First-principles data

HfZrO4 (Pc), Al on Zr's site next to Ta on Hf's site, polar orthorhombic phase, Hf and Zr in alternate (001) planes, charge -1, spin 1/2, about C1 symmetry, nucleus: Ta with 7 O at 2.01 to 2.29 Å, part of the defect and with the most spin by hybrid DFT (HSE06) (remark: transition-metal guests' couplings missed their lab check; much of the isotropic part may be the PAW potential's error; the PAW potential made test molecules' isotropic parts too large; the orbital term is left out, and may be large; the isotropic part lacks core polarization; in a test radical the isotropic part was over 25% off the all-electron value) => isotropic part a_iso of the ¹⁸¹Ta hyperfine tensor -471 MHz
rutile SnO₂ (P4₂/mnm, #136), complex formed by Sn-site Ta and Sn-site Zn, charge 0, spin 1/2, about Cs symmetry, nucleus: Ta with 6 O at 1.86 to 2.09 Å, part of the defect, 4.92 Å from the atom with the most spin by PBEsol on HSE06 geometries (remark: transition-metal guests' couplings missed their lab check; the PAW potential made test molecules' isotropic parts too large; the isotropic part lacks core polarization) => isotropic part a_iso of the ¹⁸¹Ta hyperfine tensor -1.09 MHz